ordered AlSb0.5As0.5 (P-4m2), C_As, ordered phase of the alloy | HSE | shortest C–Al bond length, q = 0 2.03 Å | C off-site displacement, q = 0 0.00 Å | shortest C–Al bond length, q = -1 2.04 Å | C off-site displacement, q = -1 0.00 Å